Q: What does HSE06 give for elpasolite InNaCs2F6?
A: The calculated band gap is 7.82 eV.

Q: What does HSE06 give for Cs2MgSnTe4 (I-42m)?
A: The calculated band gap is 1.84 eV.

Q: What does HSE06+D3 give for Sb2S3 (Pnma)?
A: The calculated band gap is 1.68 eV.
In experiments on it, the band gap is 1.7 eV (0 K).

Q: What does DD-RSH-CAM with spin-orbit coupling give for chalcopyrite GaAgTe2?
A: The calculated band gap is 1.30 eV.
Experimentally, it has a band gap of 1.32 eV (chalcopyrite, 298 K, direct).

Q: What does PBEsol give for orthorhombic AlY2Ge3 (Pnma)?
A: The calculated band gap is 0.00 eV.
In experiments on AlY2Ge3 (Pnma), the band gap is 0 eV (a metal, no gap).

Task: estimate the HSE06 result for monoclinic CdAg2GeTe3Se (Cm).
Answer: calculated band gap 0.64 eV

Task: estimate the r2SCAN+rVV10 result for cubic Pb2Cs2Te3 (I2_13).
Answer: calculated band gap 1.36 eV

Task: estimate the DD-r2SCANH with spin-orbit coupling result for orthorhombic Sn2SrO3 (Pcca).
Answer: calculated band gap 3.61 eV

Task: estimate the HSE06 result for triclinic MoBiO4 (P-1).
Answer: calculated band gap 1.75 eV

Q: What does DD-r2SCANH with spin-orbit coupling give for Cd2Sn2AsP3 (C2)?
A: The calculated band gap is 0.99 eV.

Task: estimate the HSE06 result for hexagonal GeW17Se36 (P-6m2).
Answer: calculated band gap 0.43 eV

Q: What does HSE06 give for trigonal Al2Mg2Po5 (P-3m1)?
A: The calculated band gap is 0.23 eV.

Q: What does r2SCANh give for Cu2BeGeS4 (Pmn21) (no spin)?
A: The calculated band gap is 1.70 eV.

Q: What does r2SCAN+rVV10 give for orthorhombic Lu2BaO4 (Pnma)?
A: The calculated band gap is 3.49 eV.

Task: estimate the r2SCAN result for Ca7FeNb8F48 (P-1).
Answer: calculated band gap 0.58 eV

Task: estimate the DD-r2SCANH with spin-orbit coupling result for tetragonal BiOS (I4/mmm).
Answer: calculated band gap 1.02 eV